Computed values

Formula & Space group & Case & Method & Strain normal to the (0001) plane [%] \\
\hline
MgHg$_{5}$S$_{2}$Te$_{4}$ & #156 & (0001) plane strained biaxially by +2.4% & r2SCAN & -1.891 \\
palmierite-type Ba$_{3}$V$_{2}$O$_{8}$ & - & (0001) plane strained biaxially by +2% & HSE06 & -1.296 \\
lithium sulfide (LiS) & #194 & (0001) plane strained biaxially by +1.5% & HSE06 & -0.132 \\
Al6Se5S & P3m1 & +3% biaxial strain in the (0001) plane & HSE06+D3 & -1.811 \\
Ir$_{2}$AgCu$_{3}$Al$_{2}$ intermetallic & #160 & (0001) plane strained biaxially by -2% & r2SCAN & 1.424 \\
niobium cobalt nickel silicide (Nb$_{3}$CoNi$_{2}$Si$_{3}$) & #156 & (0001) plane strained biaxially by +0.5% & r2SCAN & -0.461 \\
Ni$_{3}$Co intermetallic & #194 & (0001) plane strained biaxially by +1.2% & PBEsol & -0.818 \\
SnGe$_{4}$Si$_{7}$ & #156 & (0001) plane strained biaxially by +1.5% & r2SCAN & -0.556 \\
neodymium aluminum silicide (NdAlSi$_{2}$) & #164 & (0001) plane strained biaxially by +1.6% & PBEsol & -1.257 \\
Na$_{2}$CO$_{3}$ & #194 & (0001) plane strained biaxially by -0.5% & HSE06 & 0.523 \\
Nb6C5N & P-31m & -0.5% biaxial strain in the (0001) plane & r2SCAN & 0.301 \\
Ba2SrAl2SnO9 & P-3m1 & +2.25% biaxial strain in the (0001) plane & r2SCAN & -1.375 \\
rocksaline MgWN$_{2}$ & - & (0001) plane strained biaxially by -1% & HSE06 & 0.340 \\
Sc$_{2}$GeAt$_{2}$ & #166 & (0001) plane strained biaxially by -2% & r2SCAN+D3(BJ) & 1.147 \\
In$_{2}$AlAs$_{2}$Sb & #164 & (0001) plane strained biaxially by -1.5% & r2SCAN & 1.437 \\
barium yttrium oxide (Ba$_{3}$Y$_{4}$O$_{9}$) & #146 & (0001) plane strained biaxially by +1.2% & PBEsol & -0.688 \\
TiNi2Si6 & P-3m1 & -2% biaxial strain in the (0001) plane & r2SCAN & 1.142 \\
MAX-phase Ta$_{2}$GaC & - & (0001) plane strained biaxially by -1% & r2SCAN & 0.949 \\
Zr$_{3}$Ti$_{3}$GaBi$_{2}$ intermetallic & #189 & (0001) plane strained biaxially by +1.6% & r2SCAN & -1.256 \\
CsBiSSe & #160 & (0001) plane strained biaxially by +0.8% & HSE06 & -0.564 \\
LaPdCuZn intermetallic & #160 & (0001) plane strained biaxially by -1% & r2SCAN & 1.120 \\
YScIn2N4 & R3m & +1% biaxial strain in the (0001) plane & r2SCAN & -0.520 \\
Tl4MnSnF12 & R-3m & +1% biaxial strain in the (0001) plane & r2SCAN & -1.167 \\
GeSi4C2 & R3m & +0.5% biaxial strain in the (0001) plane & r2SCAN & -0.248 \\
Mg$_{6}$SeS$_{2}$Te$_{3}$ & #157 & (0001) plane strained biaxially by +1% & HSE06 & -0.876 \\
HfSn$_{4}$S$_{4}$Se$_{6}$ & #156 & (0001) plane strained biaxially by +2% & r2SCAN+D3(BJ) & -1.555 \\
Co$_{5}$Al intermetallic & #189 & (0001) plane strained biaxially by +1% & PBEsol & -0.595 \\
MgCu5S5Se & P3m1 & -0.75% biaxial strain in the (0001) plane & r2SCAN & 0.797 \\
Be3N2 & P63/mmc & -1.5% biaxial strain in the (0001) plane & HSE06 & 0.509 \\
Nb$_{4}$MoSi$_{3}$C$_{8}$ & #156 & (0001) plane strained biaxially by +1.6% & r2SCAN & -1.053 \\
lithium calcium silver chloride (LiCa$_{2}$AgCl$_{6}$) & #146 & (0001) plane strained biaxially by +1% & HSE06 & -1.051 \\
Pt2AuSn4 & R-3m & +3% biaxial strain in the (0001) plane & r2SCAN & -1.782 \\